When NaCu₂AsSe₄ (I4̄2m, no. 121) is calculated with DFT-r2SCAN, the average Bader volume of Na is 10.1 Å^3, the average Bader volume of Cu is 16.1 Å^3, the average Bader volume of As is 18.9 Å^3 and the average Bader volume of Se is 31.8 Å^3.